Computed values

With r2SCAN+U, we obtain for CuCaSrO2Cl2 (space group I4mm, no. 107) a field gradient Vzz (Sr) of -0.60 ×10²¹ V/m², a field gradient's asymmetry (Sr) of 0.00, a quadrupole coupling size (Sr) of 4.45 MHz, a highest NQR line (Sr) of 0.742 MHz, a field gradient Vzz (Ca) of 0.76 ×10²¹ V/m² and a field gradient's asymmetry (Ca) of 0.00.
With r2SCAN, we obtain for Pu3YNa4S8 (space group R-3m, no. 166) a field gradient Vzz (Y) of 1.58 ×10²¹ V/m² and a field gradient's asymmetry (Y) of 0.00.
With r2SCAN, we obtain for ZrErSb (space group I4/mmm, no. 139) a plasma frequency of 3.28 eV, a rms Fermi velocity of 3.30 ×10⁵ m/s, a resistivity times mean free path of 17.1 ×10⁻¹⁶ Ω m², a lowest plasma frequency of 2.73 eV, a highest plasma frequency of 3.52 eV and a resistivity times mean free path along best axis of 14.9 ×10⁻¹⁶ Ω m².
With r2SCAN+rVV10 shifted to the HSE06 gap, we obtain for C6H21BN3P (space group Cc, no. 9) a refractive index at 589 nm (along b) of 1.60, a refractive index at 589 nm (at 6° from c) of 1.61 and a refractive index at 589 nm (nearly perpendicular to the bc plane) of 1.62.